Calculated properties

## C₃-back-bonded Si dangling bond near the polar-face interfaces of nitrided SiO2 with 4H-SiC, 0.7 Å into the 4H-SiC from interface 1, the Si face, (0001), of 4H-SiC against nitrided SiO2, total charge 0, reaction: Si-H → bare Si + H in a nearby bond
HISS results
remark: one path at one site in one model; the bonds that change differ from those named; the same calculation in HSE06 missed its lab check
forward energy barrier: 4.55 eV
reverse reaction barrier: 0.36 eV
reaction energy, ΔE: 4.18 eV

## ScRu2 (space group P63/mmc)
PBEsol results
remark: not checked against measurements
ρ₀λ product along a (constant mean free path approximation): 13.3 ×10⁻¹⁶ Ω m²
ρ₀λ product along c (constant mean free path approximation): 6.33 ×10⁻¹⁶ Ω m²
direction-averaged ρ₀λ product (constant mean free path approximation): 9.71 ×10⁻¹⁶ Ω m²

## amorphous In-Ga-Zn-O (In:Ga:Zn = 5:1:6), O atom (bonded to 2 In and 2 Zn; 2.92 Å from the defect) at an O vacancy holding two H (charge +2; as one H on metal and a hydroxyl; the missing O was bonded to 1 In and 3 Zn; nearest metals Zn at 1.8 Å, In at 2.0 Å, Zn at 2.4 Å, Zn at 2.4 Å and In at 3.6 Å)
r2SCAN results
remark: not checked against measurements; a learned potential made the glass; includes a lasting rearrangement of the glass; without the cell's charged background, about 0.2 eV higher per unit of positive charge; with the core hole its sign may differ
initial-state ΔBE(O 1s) vs. the O mean in the defect-free film: -0.06 eV
defect-induced initial-state shift in the O 1s binding energy of the same atom: 0.10 eV

## antipolar orthorhombic (Pbca) HfO2 with Al on 12.5% of the cation sites and compensating vacancies on 3.12% of the O sites, with the dopants filling adjacent cation planes in turn, normal to the polar phase's c axis, relaxed lattice, Hf28Al4O62 simulation cell
PBEsol results
remark: not checked against measurements
calculated electronic band gap (counting any defect levels): 4.01 eV

## gas-phase dissociation GaCl2(dmp) → GaCl(dmp) + Cl, dmp: 3-dimethylaminopropyl
ωB97M-V//ωB97X-D3(BJ) results
remark: not checked against measurements
energy required to break the bond at T = 0 K: 4.69 eV

## product complex of the gas-phase ligand exchange MoO2(acac)2 + Si2H6 → MoH(O)2(acac) + CH3C(O)CHC(CH3)OSiH2SiH3, singlet; acac: acetylacetonate
ωB97X-D3(BJ) results
S − ΣS(free reactants) at 298 K, 1 bar: -164.1 J/(mol K)
sum of Hirshfeld charges on the atoms of the first reactant: 0.06 e

## a shorted capacitor of polar (Pca21) Hf0.5Zr0.5O2 (001) between Ti-ended TiN(111) electrodes, 8 cation planes thick, ordered alloy, rock-salt TiN strained to fit the film, abrupt single-domain model, polarization counted from cubic fluorite, with 1/2 N added for each outermost cation at its top interface
LDA on r²SCAN+rVV10 geometries results
remark: not checked against measurements; a band edge is near the Fermi level in r2SCAN+rVV10, so carriers may spill into the film
up-minus-down polarization difference in n-type SBH, averaged over both electrodes: -0.20 eV

## OH-terminated α-cristobalite SiO2(101) with 4.9 single Si-OH groups per nm², band of the Hf-O stretch of OH bonded to Hf (mixed with the bend of OH bonded to Hf; the 2nd highest in wavenumber of 3 such; one mode per cell) at the reacting site before the step Hf-O-H* + HfCl4 → Hf-O-HfCl3* + HCl (earlier: HfCl4 binds at O-H and loses Cl as HCl, then H2O replaces the grafted group's Cl with OH, releasing HCl (three times)), supercell cross-section 1.6 nm²
PBEsol results
remark: not checked against measurements; less sure, as it couples to atoms that were held; rough, from few k-points
per-cell infrared absorption intensity summed over x and y in the surface plane: 83 km/mol

## F-covered Ge(100) at 12.5 F atoms/nm², starting from the clean p(2×2) buckled-dimer surface, reaction 1/2 F2(g) → F(surface), 1.28 nm^2 surface supercell
rev-vdW-DF2//r²SCAN+rVV10 results
remark: r2SCAN+rVV10 missed its lab check on metals; a rebuilt layer, which a real surface needn't reach
average reaction energy from zero to this coverage: -3.32 eV
mean energy change of the reaction on going from 9.4 nm⁻² to this coverage: -3.17 eV

## charge-compensated wurtzite Al0.83Sc0.17N with 2.08% of the cation sites and 2.08% of the N sites vacant, relaxed lattice parameters and positions (zero stress), one Al39Sc8N47 SQS, no configurational averaging
r²SCAN+rVV10 results
lattice parameter a: 3.185 angstrom
unit-cell parameter c: 4.995 angstrom

## Si(100)-(2×1), with one H on each dimer atom, reaction Si-H* + MoCl5 → Si-Cl* + MoHCl4 (ligand's swap with surface hydrogen), 1.18 nm² cell
r²SCAN+rVV10 results
zero-point energy correction to the activation energy from the adsorbed state: -0.01 eV
difference in zero-point energy between the transition state and the separated reactants: -0.01 eV
change in the pre-reaction adsorption energy on including ZPE: 0.00 eV
ZPE correction to the reaction energy, separated reactants → separated products: 0.00 eV

## gas-phase dissociation MoMe(CO)2⁺ → MoMe(CO) + CO⁺
ωB97M-V//ωB97X-D3(BJ) results
remark: not checked against measurements
dissociation energy D_0: 8.70 eV

## vacancy on the Mo sublattice paired with a neighbouring H adatom in free-standing monolayer 2H-MoS2
r²SCAN+rVV10 results
remark: a lower bound, as the guest's own compounds aren't counted; not checked against measurements
E_form of the neutral defect, Mo-rich, H reference: H2 gas: 6.80 eV
E_form of the neutral defect, S-rich, H reference: H2 gas: 4.02 eV

## one S atom on free-standing pristine monolayer h-BN
r²SCAN+rVV10 results
remark: r2SCAN+rVV10 missed the one such barrier measured; bonds of the sheet break open
TS energy for crossing the sheet (free-atom reference): 5.86 eV

## magnesium-doped wurtzite ZnO (50% of cation sites), film orientation (0001), 0% biaxial strain, Zn24Mg24O48 simulation cell, one quasi-random structure
r²SCAN+rVV10 results
CN_eff(Zn): 4.0
mean bond length around Zn: 1.974 angstrom
CN_eff(Mg): 4.0
mean bond length around Mg: 1.963 angstrom
CN_eff(O): 4.0
mean bond length around O: 1.968 angstrom

## α-PbO2 phase of TiO2 with 1 hafnium in place of titanium per 16 formula units, relaxed to zero stress
LDA results
remark: the same calculation in r2SCAN+rVV10 missed its lab check; these methods wrongly put other TiO2 phases below rutile; the α-PbO2-type cell's phonons weren't tested
E − E_rutile: -35.8 meV per formula unit

## gas-phase dissociative ionization e⁻ + HfMe → Hf⁺ + CH3 + 2 e⁻
CCSD(T)//ωB97X-D3(BJ) results
remark: not checked against measurements; an atom's spin-orbit lowering may be too small
thermochemical onset at 0 K: 9.40 eV

## the gas-phase reaction SiF3N(CH3)2 → SiF3N(CH2)(CH3) + H
CCSD(T)//PBE0-D3(BJ) results
remark: not checked against measurements
heat of reaction, ΔH, at 298 K: 393.4 kJ/mol

## gaseous InF(NH2)2, name: diamidofluoroindium
binary-encounter-Bethe (BEB) theory on Hartree-Fock orbitals with an ωB97M-V threshold results
remark: not checked against measurements
total EI cross section (70 eV): 9.31 Å²
total EI cross section (100 eV): 9.53 Å²
total EI cross section (200 eV): 8.23 Å²
total EI cross section (500 eV): 5.23 Å²
total EI cross section (1000 eV): 3.28 Å²

## (010) surface of β-Ga2O3, hydroxylated with 5.8 terminal and 5.8 bridging OH groups per nm², following replacement of 11.6 of these groups per nm² with chlorine atoms, reaction OH(surface) + HCl(g) → Cl(surface) + H2O(g), 1.37 nm^2 surface supercell
RPBE//r²SCAN+rVV10 results
remark: not checked against measurements; a rebuilt layer, which a real surface needn't reach
average reaction energy from zero to this coverage: -0.06 eV
mean energy change of the reaction on going from 8.7 nm⁻² to this coverage: 0.30 eV

## MgCu2 Laves phase
RPBE + Boltzmann transport results
remark: the same calculation in r2SCAN missed its lab check
electron mean free path λ at 295 K, from the ρλ product and the phonon-limited resistivity: 18.7 nm
current-weighted electron mean free path at 295 K: 20.3 nm

## step N2H4* + Br* → NH2NH* + HBr* on Mo(110) with a preadsorbed Br coverage of 3.6 nm⁻², cell cross-section 1.12 nm^2
harmonic transition-state theory on optB88-vdW//rev-vdW-DF2 results
remark: the same calculation in rev-vdW-DF2 missed its lab check on clean surfaces' barriers
common logarithm of the rate constant of the forward reaction in s⁻¹ per site, at 200 °C and unit coverages: -5.9
common logarithm of the rate constant of the forward reaction in s⁻¹ per site, at 300 °C and unit coverages: -2.5
common logarithm of the rate constant of the forward reaction in s⁻¹ per site, at 400 °C and unit coverages: 0.0
log10 of the site-normalized backward rate constant in s⁻¹ at unit coverages, 300 °C: 7.6

## cubic indium oxide, molybdenum-oxygen pair (Mo_{In}–O_{i}), C1 geometry, q = +3
HSE06 at r²SCAN's lattice results
remark: the defect has a further local mode, which wasn't calculated
length of the defect's O-O bond: 1.416 angstrom

## Al2O3 on Si(001), Al atom (bonded to 4 O at 1.71 to 1.93 Å; 2.0 Å into the amorphous Al2O3 from the interface) in a stack
HSE06 ΔSCF results
remark: atoms' shifts narrowly missed their lab check; one small model of the interface; the frozen core made Al's shifts 12% off in test molecules
Al 2p core-level shift with respect to the mean binding energy in the a-Al2O3 interior: -0.44 eV